{"compound": "tetragonal Cu2ZrSb2O4Se2", "space_group": "I4/mmm", "method": "r2SCAN", "calculated fundamental gap including spin–orbit effects [eV]": 0.00}